{"formula": "ZnMn2GaO6", "sg": "P1", "xc": "r²SCAN+U", "mean on site force constant (Zn) [N/m]": 151, "mean on site force constant (Mn) [N/m]": 358, "mean on site force constant (Ga) [N/m]": 267, "mean on site force constant (O) [N/m]": 212}
{"formula": "Mn5Si3-type Zr5Si3", "sg": "P63/mcm", "xc": "r2SCAN meta-GGA", "mean on site force constant (Zr) [N/m]": 173, "mean on site force constant (Si) [N/m]": 146}
{"formula": "PbTe₂", "sg": "Pa3̄, cubic", "xc": "r²SCAN+rVV10", "mean on site force constant (Pb) [N/m]": 50, "mean on site force constant (Te) [N/m]": 73}
{"formula": "K₂PbCu(NO₂)₆", "sg": "Fmmm, orthorhombic", "xc": "r2SCAN meta-GGA", "mean on site force constant (K) [N/m]": 13, "mean on site force constant (Pb) [N/m]": 88, "mean on site force constant (Cu) [N/m]": 140, "mean on site force constant (N) [N/m]": 657, "mean on site force constant (O) [N/m]": 352}
{"formula": "CaBi₂O₄", "sg": "C2/m, monoclinic", "xc": "r²SCAN+rVV10", "mean on site force constant (Ca) [N/m]": 141, "mean on site force constant (Bi) [N/m]": 223, "mean on site force constant (O) [N/m]": 138}
{"formula": "AuGa₂", "sg": "Fm3̄m, cubic", "xc": "r2SCAN meta-GGA", "mean on site force constant (Au) [N/m]": 120, "mean on site force constant (Ga) [N/m]": 79}
{"formula": "Gd₆OsO₁₂", "sg": "R3̄, rhombohedral", "xc": "r2SCAN meta-GGA", "mean on site force constant (Gd) [N/m]": 220, "mean on site force constant (Os) [N/m]": 618, "mean on site force constant (O) [N/m]": 170}
{"formula": "FePtSbO₆", "sg": "P3̄1c, trigonal", "xc": "r²SCAN+U", "mean on site force constant (Fe) [N/m]": 169, "mean on site force constant (Pt) [N/m]": 733, "mean on site force constant (Sb) [N/m]": 544, "mean on site force constant (O) [N/m]": 246}